Calculated properties

Q: What does an index that was given by hand give for MgAl$_{2}$Te$_{4}$ (space group I$\bar{4}$, No. 82) (gap: HSE06, wavelength: 248, period: 100, width: 30, height: 150) (remark: a lower bound, with an index that was given by hand)?
A: The wire-grid polarisation extinction ratio for 248 nm light is 66.1 dB.

Task: estimate the Meep, on r2SCAN result for Ba$_{2}$Ta$_{5}$Nb$_{10}$O$_{32}$ (space group R3, No. 146) (gap: own, wavelength: 248, period: 100, width: 30, height: 150).
Answer: wire-grid polarisation extinction ratio for 248 nm light 41.6 dB and wire-grid polarizer transmittance at 248 nm 39 %

Q: What does Meep, on r2SCAN+D4 with the gap of HSE06 give for Pt2ThS4 (space group I41/a) (gap: HSE06, wavelength: 248, period: 100, width: 30, height: 150)?
A: The wire-grid polarisation extinction ratio for 248 nm light is 46.7 dB and the wire-grid polarizer transmittance at 248 nm is 41 %.